{"compound": "bare (001) face of TiSi2 in the C54 structure versus a-SiO2 with an areal OH density of 4.1 nm⁻²", "system": "initial uptake of HfCl4 after the inhibitor acetylacetone (enol) (100 Pa; a full layer wherever it stays), 10 Pa precursor partial pressure", "method": "transition-state theory on optB88-vdW//r2SCAN+rVV10 (no better than guessing on published processes)", "remark": "r2SCAN+rVV10 missed its lab check on sticking probabilities; first steps on ideal surfaces, not a film's selectivity; one patch of a glass that a learned potential made; the limits are for a further step that takes 1 s or no time; the slab has a lower form; this approach missed its lab check on selectivity; uptake on TiSi2(001) may be too high", "lower end of the estimated range of log10 of the TiSi2(001) versus SiO2 uptake-rate ratio at 150 °C": -21.5, "lower end of the estimated range of log10 of the TiSi2(001) versus SiO2 uptake-rate ratio at 250 °C": -20.8, "lower end of the estimated range of log10 of the TiSi2(001) versus SiO2 uptake-rate ratio at 350 °C": -20.2, "upper bound of the log10 uptake-rate ratio of TiSi2(001) to SiO2 at 150 °C": -12.8, "upper bound of the log10 uptake-rate ratio of TiSi2(001) to SiO2 at 250 °C": -11.3, "upper bound of the log10 uptake-rate ratio of TiSi2(001) to SiO2 at 350 °C": -10.1}